First-principles data

compound & space group & case & method & remark & surface energy σ [J/m2] \\
\hline
TiSi3C4 & Cm & (010) surface, 7.8 Å film & PET-OMat-S+D3(BJ) (machine-learned potential) & - & 2.49 \\
CrRh₂ & P6₃/mmc & (101̄0) surface, d_slab = 4.6 Å & MACE-MPA-0 (machine-learned potential) & - & 2.20 \\
Ge₅SSe₃Te & R3m & (112̄0) surface, d_slab = 5.9 Å & PET-OMat-S (machine-learned potential) & - & 0.33 \\
TaPd₃ & P6₃/mmc & (0001) surface, d_slab = 11.5 Å & SevenNet-l3i5 (machine-learned potential) & - & 1.13 \\
CsAgBiCl₆ & C2 & (100) surface, d_slab = 10.7 Å & DFT (r2SCAN) & - & 0.12 \\
CsAgTeCl₆ & P312 & (112̄0) surface, d_slab = 6.9 Å & DFT (LDA) & doubtful: it includes the strain energy of another functional's geometry & 0.23 \\
LaCoPdP₂ & P4/nmm & (110) surface, d_slab = 4.1 Å & hybrid DFT (HSE06) & doubtful: it includes the strain energy of another functional's geometry & 1.28 \\
NbP₂ & C2/m & (010) surface, d_slab = 9.7 Å & DFT (PBEsol) & - & 2.06 \\
PdAu₈ & I4/mmm & (110) surface, d_slab = 18.2 Å & DFT (PBEsol) & - & 1.23 \\
Sc₃RuPt₂ & P3̄m1 & (101̄0) surface, d_slab = 11.8 Å & DFT (r2SCAN) & - & 1.68 \\
TiRh2Sn & I4/mmm & (100) surface, 6.1 Å film & hybrid DFT (HSE06) & doubtful: it includes the strain energy of another functional's geometry & 2.16 \\
Fe₂Sb₃ & R3̄c & (101̄1) surface, d_slab = 7.8 Å & DFT (r2SCAN) & doubtful: it includes the strain energy of another functional's geometry & 0.85 \\
In₂Te₃ & R3̄c & (101̄1) surface, d_slab = 9.2 Å & DFT (PBEsol) & doubtful: the cells may differ in a second way, such as a distortion that only some of them made, so their differences needn't come from the stated change & 0.05 \\
Ni₄Cu₃Al & I4/mmm & (100) surface, d_slab = 7.2 Å & DFT (r2SCAN) & - & 2.18 \\
Fe₈Pt & I4/mmm & (100) surface, d_slab = 12.8 Å & vdW-DF2 & doubtful: it includes the strain energy of another functional's geometry & 1.80 \\
Hg₂ZnS₃ & Cmc2₁ & (010) surface, d_slab = 10.5 Å & HSEsol & doubtful: it includes the strain energy of another functional's geometry & 0.30 \\